When a (1 0 0)-oriented MnTl₂SiSe₄ surface in No. 121 (4.0 Å slab) is calculated with DFT-HSE06 (remark: not the ground state), the largest single-site spin moment (m_max) is 4.559 μB.
When a (0 0 1)-oriented protactinium tetrachloride surface in No. 141 (11.2 Å slab) is calculated with TASK, the largest single-site spin moment (m_max) is 1.150 μB.
When sodium manganese trichloride in No. 148 is calculated with DFT (LDA), the largest single-site spin moment (m_max) is 4.368 μB, the MAE per atom (> 0 for easy axis) is 0.005 meV atom⁻¹, the magnetocrystalline anisotropy energy density (positive for an easy axis) is 0.041 MJ/m³ and the m_L (most magnetic element) is 0.004 μB.
We ran r2SCAN+D3(BJ) on neutral chlorine on the copper site in bandylite (H₄CuBO₄Cl) (44-atom supercell) and found that its largest single-site spin moment (m_max) is 0.751 μB.